Calculated properties

| Compound | Symmetry | Functional | Remark | Mixing energy relative to BiVO4 and SbVO4 in the P4/nbm structure [meV atom⁻¹] |
|---|---|---|---|---|
| BiSbV2O8 | P422, No. 89 | HSE06 | doubtful: it includes the strain energy of another functional's geometry | 2.485 |